With LAK on r2SCAN geometries, we obtain for an H on metal at interstitial H (charge -1) in amorphous phase of In-Ga-Zn-O with 1:4:1 cation stoichiometry (remark: such values missed their lab check, which had only other elements; a learned potential made the glass; some sites include a lasting rearrangement of the glass; most sites probably have a lower form) an unsigned quadrupolar coupling C_Q of the ²H nucleus, average of 32 sites of 0.070 MHz, a ²H quadrupole coupling e²qQ/h (C_Q), smallest magnitude among 32 sites of 0.032 MHz, a ²H C_Q magnitude (max. of 32 sites) of 0.119 MHz, a ²H C_Q magnitude std. dev. (1σ, 32 sites) of 0.022 MHz, a size of the quadrupole coupling C_Q of ²H, mean over the 6 sites where it's bonded to 1 Ga of 0.078 MHz and a size of the quadrupole coupling C_Q of ²H, mean over the 7 sites where it's bonded to 2 Ga of 0.093 MHz.
Calculations on an H on metal at an O vacancy holding one H (charge -1; with two electrons trapped on metals) in amorphous phase of In-Ga-Zn-O with 1:2:1 cation stoichiometry with HSE06 on r2SCAN geometries (remark: such values missed their lab check, which had only other elements; a learned potential made the glass; some sites may ionize in a larger cell; some sites aren't minima in HSE06; some sites include a lasting rearrangement of the glass; most sites are probably less stable than at charge +1) yield a ⟨abs(C_Q)⟩ of ²H over 5 sites bonded to 1 Ga and 1 Zn of 0.078 MHz and a ⟨abs(C_Q)⟩ of ²H over 6 sites bonded to 1 In and 1 Zn of 0.062 MHz.
With LAK on r2SCAN geometries, we obtain for a hydroxyl's H at interstitial H (charge +1) in amorphous In-Ga oxide (In:Ga = 2:1) (remark: such values missed their lab check, which had only other elements; a learned potential made the glass; some sites include a lasting rearrangement of the glass) an unsigned quadrupolar coupling C_Q of the ²H nucleus, average of 33 sites of 0.223 MHz, a ²H quadrupole coupling e²qQ/h (C_Q), smallest magnitude among 33 sites of 0.137 MHz, a ²H C_Q magnitude (max. of 33 sites) of 0.290 MHz, a ²H C_Q magnitude std. dev. (1σ, 33 sites) of 0.046 MHz, a mean absolute value of C_Q(H-2) over the 7 sites where its O neighbour is bonded to 2 In of 0.265 MHz and a site-averaged ²H NMR quadrupolar coupling magnitude C_Q (4 sites whose oxygen is bonded to 2 indium and 1 gallium neighbours) of 0.253 MHz.
With HSE06 on r2SCAN geometries, we obtain for an H on metal at interstitial H (charge -1) in a-InGaO (In:Ga = 1:1) (remark: such values missed their lab check, which had only other elements; a learned potential made the glass; some sites include a lasting rearrangement of the glass; most sites probably have a lower form) an unsigned quadrupolar coupling C_Q of the ²H nucleus, average of 32 sites of 0.071 MHz, a ²H quadrupole coupling e²qQ/h (C_Q), smallest magnitude among 32 sites of 0.034 MHz, a ²H C_Q magnitude (max. of 32 sites) of 0.108 MHz, a ²H C_Q magnitude std. dev. (1σ, 32 sites) of 0.021 MHz, a size of the quadrupole coupling C_Q of ²H, mean over the 3 sites where it's bonded to 2 Ga of 0.073 MHz and a size of the quadrupole coupling C_Q of ²H, mean over the 4 sites where it's bonded to 1 In of 0.057 MHz.
Calculations on a hydroxyl's H at interstitial H (charge -1; with two electrons trapped on metals) in low-density non-crystalline InGaZnO4 (mass density 5.24 g/cm³) with LAK on r2SCAN geometries (remark: such values missed their lab check, which had only other elements; a learned potential made the glass; some sites may ionize in a larger cell; some sites aren't minima in HSE06; most sites include a lasting rearrangement of the glass; most sites are probably less stable than at charge +1) yield an unsigned quadrupolar coupling C_Q of the ²H nucleus, average of 34 sites of 0.265 MHz, a ²H quadrupole coupling e²qQ/h (C_Q), smallest magnitude among 34 sites of 0.165 MHz, a ²H C_Q magnitude (max. of 34 sites) of 0.318 MHz and a ²H C_Q magnitude std. dev. (1σ, 34 sites) of 0.042 MHz.
Calculations on an H on metal at an O vacancy holding one H (charge +1) in a-InZnO (In:Zn = 1:2) with LAK on r2SCAN geometries (remark: such values missed their lab check, which had only other elements; a learned potential made the glass; some sites include a lasting rearrangement of the glass) yield a size of the quadrupole coupling C_Q of ²H, mean over the 6 sites where it's bonded to 2 Zn of 0.056 MHz and a size of the quadrupole coupling C_Q of ²H, mean over the 3 sites where it's bonded to 3 Zn of 0.043 MHz.
Calculations on a hydroxyl's H at an O vacancy holding two H (charge +2) in amorphous phase of In-Ga-Zn-O with 10:1:1 cation stoichiometry with HSE06 on r2SCAN geometries (remark: such values missed their lab check, which had only other elements; a learned potential made the glass; some sites include a lasting rearrangement of the glass) yield an unsigned quadrupolar coupling C_Q of the ²H nucleus, average of 7 sites of 0.251 MHz, a ²H quadrupole coupling e²qQ/h (C_Q), smallest magnitude among 7 sites of 0.126 MHz, a ²H C_Q magnitude (max. of 7 sites) of 0.303 MHz and a ²H C_Q magnitude std. dev. (1σ, 7 sites) of 0.065 MHz.
Calculations on an H on metal at an O vacancy holding one H (charge +1) in a-InZnO (In:Zn = 1:1) with HSE06 on r2SCAN geometries (remark: such values missed their lab check, which had only other elements; a learned potential made the glass; some sites aren't minima in HSE06; some sites include a lasting rearrangement of the glass) yield a ⟨abs(C_Q)⟩ of ²H over 6 sites bonded to 1 In and 1 Zn of 0.050 MHz and a ⟨abs(C_Q)⟩ of ²H over 3 sites bonded to 1 In and 2 Zn of 0.043 MHz.
With DFT (r2SCAN), we obtain for an H on metal at an O vacancy holding one H (charge +1) in a-GaZnO (Ga:Zn = 2:1) (remark: such values missed their lab check, which had only other elements; a learned potential made the glass; some sites include a lasting rearrangement of the glass) an unsigned quadrupolar coupling C_Q of the ²H nucleus, average of 25 sites of 0.072 MHz, a ²H quadrupole coupling e²qQ/h (C_Q), smallest magnitude among 25 sites of 0.053 MHz, a ²H C_Q magnitude (max. of 25 sites) of 0.095 MHz, a ²H C_Q magnitude std. dev. (1σ, 25 sites) of 0.009 MHz, a size of the quadrupole coupling C_Q of ²H, mean over the 6 sites where it's bonded to 1 Ga of 0.071 MHz and a size of the quadrupole coupling C_Q of ²H, mean over the 8 sites where it's bonded to 2 Ga of 0.070 MHz.
With DFT (r2SCAN), we obtain for an H on metal at interstitial H (charge -1) in amorphous In-Zn oxide (In:Zn = 1:3) (remark: such values missed their lab check, which had only other elements; a learned potential made the glass; some sites may ionize in a larger cell; some sites aren't minima in HSE06; some sites include a lasting rearrangement of the glass; most sites probably have a lower form) a size of the quadrupole coupling C_Q of ²H, mean over the 15 sites where it's bonded to 2 Zn of 0.055 MHz and a size of the quadrupole coupling C_Q of ²H, mean over the 3 sites where it's bonded to 3 Zn of 0.060 MHz.